Calculated properties

Compound & Space group & Theory & Computed energy band gap [eV] \\
\hline
Ti2Ni3Be & P63/mmc & r2SCAN & 0.00 \\